DFT results

With HSE06 with spin-orbit coupling, we obtain for Pb4SnTe5 [R-3m, rhombohedral] an offset of the lowest direct bandgap above the fundamental bandgap (HSE06 hybrid functional with spin–orbit interaction) of 0.00 eV and a HSE06 band gap reduction due to spin-orbit coupling of 0.80 eV.
Calculations on CrB-type ScGa (0 1 0) with DFT (r2SCAN) yield a molecular NH3 adsorption energy (DFT, r2SCAN) of -1.00 eV.